Simulation summary

PBEsol Born charges run on otherwise H-covered Si(110), cell's unreacted Si-H bonds (7, held in place) around the step SiHCl3(g) → SiHCl2* + Cl* (at two bonded surface atoms (bare Si and bare Si)), 1.3 nm² cell (remark: not checked against measurements; the product may have lower forms; rough, from few k-points) finished: total IR intensity of their stretching modes after the reaction step (electric field normal to the surface) = 32 km/mol
PBEsol Born charges run on OH-terminated amorphous SiO2 (4.1 OH nm⁻²), cell's unreacted O-H bonds (4, held in place) around the step O-H* + Si2Cl6 → O-Si(SiCl3)Cl2* + HCl (SiCl3 = trichlorosilyl), cell covering 1.5 square nanometres (remark: not checked against measurements; one small patch, and a learned potential made the glass; the product may have lower forms; rough, from few k-points) finished: total IR intensity of their stretching modes after the reaction step (electric field normal to the surface) = 39 km/mol
PBEsol Born charges run on β-Si3N4(0001) (NH2: 6.0 nm⁻², NH: 6.0 nm⁻²), cell's unreacted N-H bonds (16, held in place) around the step N-HfCl3* + NH3 → N-HfCl2(NH2)* + HCl (earlier: HfCl4 binds at N-H and loses Cl as HCl), cell covering 1.5 square nanometres (remark: not checked against measurements; rough, from few k-points) finished: combined infrared band strength of their stretches prior to the step, for polarisation normal to the surface = 108 km/mol